Formula	Symmetry	Method	Formation energy [eV per atom]
In₂Sb₂Se₃Te₃	Pm, monoclinic	rVV10	-0.3